DFT results

In₂Cu₂STe₂Se in P1, triclinic by PET-MAD-S 1.6 (machine-learned potential) => ΔH_f -0.5 eV/atom
Co₄NbTi in F4̄3m, cubic, substitutional W on the Nb site, 1 in 4 by DFT (PBE) => lattice parameter a 6.667 angstrom, mean distance between the dopant and its 16 nearest neighbours 2.773 angstrom, relative variation of the volume per atom -0.678 %
Bi2Sb2SeTe5 in Pm by PET-OMat-S+D3(BJ) (machine-learned potential) => ΔH_f -0.2 eV/atom
GaAl₂In₂As₅ in C2, monoclinic by DFT-LDA => atomic volume 24 Å³/atom
CuLiO in I4/mmm, tetragonal, (110) slab, 12.0 Å film by DFT (PBE) => E_surf 0.3 J/m^2
Zn₂CdMgO₄ in Amm2, orthorhombic, (010) slab, 11.8 Å film by DFT (PBEsol) => average nearest-neighbor distance 1.941 angstrom, height difference between the highest and lowest nuclei in the film 10.70 angstrom, min. internuclear distance 1.879 angstrom
Ge₂SiC in P3m1, trigonal, (112̄0) slab, 3.5 Å film by DFT (PBEsol) => E_surf 0.5 J/m^2
LiTaO₃ (lithium tantalate) in C2/m, monoclinic by HSE06@PBE => computed VBM–CBM gap 6.0 eV; vs experimental value: LiTaO3 (R3c): band gap = 4.7 eV
Co3NiSi8 in Pm-3m, As substituting for Si, 12.5% As by DFT (PBEsol) => lattice parameter a 5.372 angstrom, mean distance between the dopant and its 4 nearest neighbours 2.356 angstrom, relative variation of the volume per atom 2.751 %
rocksalt zirconium nitride, (001) slab, 15.9 Å film by DFT (PBEsol) => workfunction 2.3 eV; vs experimental value: ZrN (Fm-3m): work function = 3.9 eV
pyrite-type ruthenium disulfide, substitutional Br on the S site, 1 in 16 by DFT (PBEsol) (remark: doubtful) => cell spin magnetic moment 0.302 Bohr magnetons, maximum atom-resolved spin moment 0.068 Bohr magnetons
Mg₄CaSr in P6₃mc, hexagonal by DFT (PBE) (remark: doubtful) => DOS near E_F (about ±0.4 eV) 0.736 states/eV per atom
Al₂In₂BAs₅ in Cm, monoclinic, (010) slab, 6.0 Å film by DFT (PBEsol) => average nearest-neighbor distance 2.338 angstrom, height difference between the highest and lowest nuclei in the film 4.790 angstrom, min. internuclear distance 2.034 angstrom
GaSe (gallium selenide) in P6̄m2, hexagonal, sheet, 4 layers by DFT-LDA => electron affinity (EA) 4.5 eV; vs experimental value: GaSe (phase not stated): electron affinity = 3.35 eV
Pb₂K₂Si₂O₇ in P3̄, trigonal by MACE-MPA-0 (machine-learned potential) (remark: without LO-TO splitting) => highest phonon wavenumber at q = 0 (without LO–TO splitting) 949 cm-1
Zn₂SiO₄ (zinc silicate) in I4̄2d, tetragonal, substitutional Ga on the Zn site, 1 in 8 by PBE+D3 (remark: doubtful: it includes the strain energy of another functional's geometry) => substitution energy E_sub 1.0 eV